We ran r2SCAN+SOC on TiPtAl (space group P6₃/mmc, no. 194) (+1.2% uniaxial strain along [11-20]) and found that its density of states within about 0.2 eV of the Fermi level is 0.612 states/eV per atom.